Calculated properties

compound, symmetry, case, theory, remark, result
tetragonal RuRh2Pd, #123, -, HSE06, -, calculated band gap 0.00 eV
rhombohedral barium bismuth oxide, #146, "substitutional Se impurity at the Bi site (Se_Bi) (site 2 of 2), 1/8 substitution", HSE06, -, calculated widest gap near the Fermi level 1.333 eV; largest spin moment on one atom 0.146 μB
(001) tetragonal CaRu4Ge6 surface, #121, 9.1 Å thick layer, vdW-DF3-opt1, -, calculated band gap 0.00 eV
orthorhombic Ga3PAsSb, #31, -, HSE06, -, calculated widest gap near the Fermi level 0.907 eV; calculated gap between filled and empty levels 0.907 eV
monoclinic KYGeS4, #4, "neutral missing S atom (V_S) (site 1 of 4), 28-atom cell, chemical potentials of the pure elements", LDA, doubtful: it includes the strain energy of another functional's geometry, formation energy 2.10 eV
cubic NbRhCo4, #216, "neutral H in an interstitial position (H_i), 24-atom cell, chemical potentials of the pure elements", PET-OMat-S (machine-learned potential), -, formation energy 0.21 eV
tetragonal YZnIn6, #123, "substitutional Pb impurity at the In site (Pb_In) (site 1 of 2), 1/24 substitution", r2SCAN+SOC, doubtful: it includes the strain energy of another functional's geometry, substitution energy 0.15 eV
Au4Si, -, "(110) slab, ~8 Å thick, outermost Au replaced by Cu", HSE06, -, electron affinity 4.53 eV
Co3NiCu3, R3m, -, EAM (force field), without LO-TO splitting, highest zone-center phonon 304 cm⁻¹
(100) tetragonal GdZnAsO surface, #129, 7.9 Å thick layer, r2SCAN, -, magnetic moment 1.75 μB per atom
(100) orthorhombic PbHg4Se5 surface, #44, 8.8 Å thick layer, LDA, -, ionization energy 5.19 eV
hexagonal HfNi6Si4, #187, "neutral missing Si atom (V_Si) (9-fold site), 33-atom cell, chemical potentials of the pure elements", r2SCAN, -, formation energy 2.86 eV
TaPt, Pmma, "neutral Pt-on-Ta antisite (site 1 of 2), 24-atom cell", r2SCAN+SOC, -, density of states within about 0.4 eV of the Fermi level 0.584 states/eV per atom
(11-20) hexagonal BaAuSn surface, #194, 9.4 Å thick layer, r2SCAN, -, surface energy 0.68 J/m²
triclinic Mn15VB16, #1, -, r2SCAN, -, density of states within about 0.4 eV of the Fermi level 0.379 states/eV per atom; spin polarisation near the Fermi level 10.42 %; largest spin moment on one atom 2.373 μB
cubic MgYNiCu, #216, "neutral Mg-on-Cu antisite defect (Mg_Cu), 32-atom host supercell", r2SCAN, -, mean outward shift of the defect site's first shell of neighbours 0.094 Å; largest shift of a host atom 0.114 Å